Simulation summary

Formula	Symmetry	Method	Remark	Magnetic moment per atom [Bohr magnetons per atom]
ErMn6Ge6	P6/mmm	DFT (r2SCAN)	4f moments left out	0.00